| Formula | Case | Method | Remark | Result |
|---|---|---|---|---|
| clean (0001) surface of ruthenium | Cl atom (in Cl2Si; bonded to Si) of reacted SiHCl3 (split into Cl2Si (on Ru), H (on Ru) and Cl (on Ru)), adsorbed at a surface density of 0.99 × 10¹⁴ per cm² | r²SCAN ΔSCF on r²SCAN+rVV10 geometries | not checked against measurements; other products may be lower | Cl 2p3/2 BE shift (after adding the work function of the surface without adsorbates, reference: Cl attached to Si in SiHCl₃ vapor) -2.69 eV; Cl 2p3/2 initial-state shift vs. Si-bound Cl in SiHCl₃(g), adsorbate-free surface work function added -0.19 eV; Cl 2p3/2 BE shift due to final-state effects, referenced to Cl bound to Si in SiHCl₃ vapor (WF of the adsorbate-free surface added to the BE) -2.50 eV |
| bare a-InGaZnO₄ surface | Cl atom (bonded to Si; Cl-Si 2.19 Å) of intact adsorbed Si2Cl6, adsorbed at a surface density of 0.86 × 10¹⁴ per cm² | PBEsol ΔSCF on r²SCAN+rVV10 geometries | not checked against measurements; one small patch, and a learned potential made the glass; at best metastable, as a reacted form is lower | Cl 2p3/2 XPS chemical shift referenced to the Cl atom bonded to Si in the free Si₂Cl₆ molecule -1.96 eV |
| Mo(110), with half a layer of O in threefold hollows (2×1) | Cl atom (in Cl3Hf; bonded to Hf) of the adsorbed product of the step HfCl4 → HfCl3* + Cl*, coverage 0.89 per nm² | r²SCAN ΔSCF on r²SCAN+rVV10 geometries | not checked against measurements; the product may have lower forms | Cl 2p3/2 BE shift (after adding the work function of the surface without adsorbates, reference: Cl attached to Hf in HfCl₄ vapor) -2.02 eV; Cl 2p3/2 initial-state shift vs. Hf-bound Cl in HfCl₄(g), adsorbate-free surface work function added -0.32 eV; Cl 2p3/2 BE shift due to final-state effects, referenced to Cl bound to Hf in HfCl₄ vapor (WF of the adsorbate-free surface added to the BE) -1.70 eV |
| OH-terminated m-HfO₂(1̄11) (terminal OH: 2.3 nm⁻², bridging OH: 2.3 nm⁻²) | Cl atom (in ClOS; bonded to S, and to Hf of the surface) of reacted SOCl2 (split into ClOS (on Hf and O) and Cl (on Hf)), adsorbed at a surface density of 0.76 × 10¹⁴ per cm² | HSE06 ΔSCF on r²SCAN+rVV10 geometries | not checked against measurements; other products may be lower | Cl 2p3/2 XPS chemical shift referenced to the Cl atom bonded to S in the free SOCl₂ molecule -2.21 eV |